Simulation summary

Within PBEsol ΔSCF on HSE06+D3(BJ) geometries, an S atom (bonded to 3 Mo at 2.36 to 2.37 Å; 0.7 Å from the defect's centre; 1.7 Å into the monolayer MoS2 from the interface) at an S vacancy (charge -1; spin moment 1 μB; 1.5 Å into the monolayer MoS2 from the interface) in a stack of a-SiO2 on monolayer MoS2 (remark: atoms' shifts narrowly missed their lab check; one small model of the interface; the mean of any spin-split line; includes a wider rearrangement of the stack; atoms move off their sites) is found to have a defect-induced shift in the S 2p binding energy of the same atom of -0.37 eV.